We ran r2SCAN on SrBaNF [R3m] (T/K = 300) and found that its third-order anharmonic force in classically sampled thermal configurations as a percent of the harmonic force is 18, its percentage share of four-phonon interactions in the scattering of heat-conducting phonons is 13 and its coherence contribution to lattice thermal conductivity in percent is 7.
When Ga3Ca5 [I4/mcm] is calculated with r2SCAN, the u_rms of Ca along c at 298 K is 0.135 Å, the square root of the mean-square displacement (MSD) of Ca along an axis normal to c at 298 K is 0.125 Å, the u_rms of Ga along c at 298 K is 0.136 Å and the square root of the mean-square displacement (MSD) of Ga along an axis normal to c at 298 K is 0.115 Å.
When n-type carriers in GaSr2BaO4F [I4/mcm] is calculated with r2SCAN + SOC, the Seebeck coefficient α for a doping density of 1e+18/cm³ at 900 K is -524 μV/K, the Seebeck coefficient α for a doping density of 1e+19/cm³ at 900 K is -327 μV/K and the Seebeck coefficient α for a doping density of 1e+20/cm³ at 900 K is -148 μV/K.
We ran r2SCAN on Mo4Lu2O15 [P2_1/c] and found that its ε(0) is 8.8.
When langasite-type STGS is calculated with r2SCAN (remark: signs depend on the cell's orientation), the r11 Pockels coefficient is 0.35 pm/V and the r41 Pockels coefficient is -0.30 pm/V.
We ran r2SCAN on W3Ti [Immm] and found that its (1/ρ)(dρ/dT) at room temperature is 0.38 % per K, its resistivity ρ at T = 77 K is 1.4 uOhm cm, its ρ_wire (8 nm, 300 K, best of three axes) is 20 uOhm cm, its current-weighted MFP at room temperature is 9.3 nm, its Drude relaxation time at room temperature is 13 fs and its electronic thermal conductivity LσT at room temperature (Wiedemann–Franz) is 64 W/m·K.
We ran r2SCAN on ZnMg2N2 [C2/m] (T/K = 600) and found that its phonon frequency below which 50% of the heat is carried is 67 cm-1 and its phonon frequency below which 90% of the heat is carried is 352 cm-1.
When MnLa2N3 [Immm] is calculated with HSE06, the high-frequency dielectric constant ε∞ is 10.1, the refractive index (RI) is 3.17, the linear birefringence is 0.771, the sub-bandgap reflectance is 0.271 and the electronic polarisability is 16.4 Å³ per formula unit.
When In4CdAs4S [R3m] is calculated with r2SCAN + SOC (remark: The undoped crystal's own electrons and holes change the coefficient by 10 μV/K or more up to 10¹⁸ per cm³ at 300 K, up to 10¹⁹ at 600 K and up to 10²⁰ at 900 K, and the second set's often at heavier doping and lower temperature too. Those values, of which some even have their sign reversed, hang on the gap, and on giving electrons and holes the same relaxation time. r2SCAN usually makes a gap too narrow. HSE06 gives these bands a gap of 0.39 eV), the σ/τ at zero doping and T = 300 K is 0.12 ×10¹⁸ per Ω m s, the σ/τ at zero doping and T = 600 K is 0.61 ×10¹⁸ per Ω m s and the σ/τ at zero doping and T = 900 K is 1.3 ×10¹⁸ per Ω m s.
We ran r2SCAN on La4Cu6MnS10 [P-1] and found that its maximum phonon frequency is 341 cm-1, its zone-center wavenumber νLO of the highest longitudinal mode is 339 cm-1, its mean phonon frequency is 169 cm-1, its Debye temperature from the first moment of the phonon density of states is 324 K, its maximum phonon gap width Δω_max is 18 cm-1 and its zero-point vibrational energy is 31.5 meV atom⁻¹.
When n-type carriers in Pb2Te3 [C2/c] is calculated with HSE06 + SOC, the maximum power factor divided by relaxation time at room temperature is 9.8 ×10¹⁰ W/(m K² s), the maximum power factor divided by relaxation time at 600 K is 24 ×10¹⁰ W/(m K² s) and the maximum power factor divided by relaxation time at 900 K is 38 ×10¹⁰ W/(m K² s).
When SrGaSn [P63/mmc] is calculated with r2SCAN (remark: without LO-TO splitting), the maximum zone-center phonon frequency (no LO-TO splitting) is 199 cm-1.